Simulation summary

[r2SCAN meta-GGA] RbRhSe2 [No. 160], with the lattice vectors of RbRhS2: average nearest-neighbor distance = 2.634 angstrom, average distance from the Se site to its 3 nearest neighbors = 2.466 angstrom
[r2SCAN meta-GGA] CsF6KTi [No. 149], with the lattice vectors of CsKZrF6: average nearest-neighbor distance = 2.110 angstrom, average distance from the Ti site to its 6 nearest neighbors = 1.883 angstrom
[HSE06 hybrid DFT] Mg2Pb3S3Se2 [R-3m], +2% biaxial strain in the (10-10) plane, other dimensions held: average nearest-neighbor distance = 2.830 angstrom, smallest first-neighbour distance of sulfur = 2.705 angstrom, longest center-to-vertex distance in the S coordination polyhedron = 3.020 angstrom
[r2SCAN meta-GGA] Ba2In3Sn [No. 8], with the lattice vectors of Sr2In3Sn: average nearest-neighbor distance = 3.121 angstrom, average distance from the Ba site to its 16 nearest neighbors = 3.795 angstrom
[r2SCAN meta-GGA] AgIn2PS2 [No. 119], with the lattice vectors of AgIn2AsS2: average nearest-neighbor distance = 2.548 angstrom, average distance from the P site to its 4 nearest neighbors = 2.562 angstrom
[r2SCAN meta-GGA] In2Te5 [I4/m], -4.5% biaxial strain in the (001) plane, other dimensions held: average nearest-neighbor distance = 2.848 angstrom, smallest first-neighbour distance of indium = 2.820 angstrom, longest center-to-vertex distance in the In coordination polyhedron = 2.820 angstrom
[r2SCAN meta-GGA] CdMg2O6Zn3 [No. 156], under biaxial strain of +1.6% in the (10-10) plane, other dimensions fixed: average nearest-neighbor distance = 2.153 angstrom, smallest first-neighbour distance of zinc = 2.136 angstrom, longest center-to-vertex distance in the Zn coordination polyhedron = 2.188 angstrom
[HSE06 hybrid DFT] In2O3 [No. 12], uniaxial [100] strain of +3%, laterally clamped: average nearest-neighbor distance = 2.142 angstrom, smallest first-neighbour distance of indium = 2.116 angstrom, longest center-to-vertex distance in the In coordination polyhedron = 2.528 angstrom
[r2SCAN meta-GGA] Mo8Ta [No. 139], +2.25% [001]/[100] shear strain: average nearest-neighbor distance = 2.698 angstrom, smallest first-neighbour distance of molybdenum = 2.673 angstrom, longest center-to-vertex distance in the Mo coordination polyhedron = 2.788 angstrom
[r2SCAN meta-GGA] Y2CN2O2 [P-3m1], on the lattice of Lu2CN2O2: average nearest-neighbor distance = 1.767 angstrom, average distance from the Y site to its 7 nearest neighbors = 2.330 angstrom
[r2SCAN meta-GGA] Re4S4SeTe3 [No. 160], under biaxial strain of +1% in the (0001) plane, other dimensions fixed: average nearest-neighbor distance = 2.480 angstrom, smallest first-neighbour distance of tellurium = 2.816 angstrom, longest center-to-vertex distance in the Te coordination polyhedron = 2.817 angstrom
[r2SCAN meta-GGA] CdHg4SeTe4 [No. 160], +3.6% [11-20]/[0001] shear strain: average nearest-neighbor distance = 2.790 angstrom, smallest first-neighbour distance of tellurium = 2.821 angstrom, longest center-to-vertex distance in the Te coordination polyhedron = 2.854 angstrom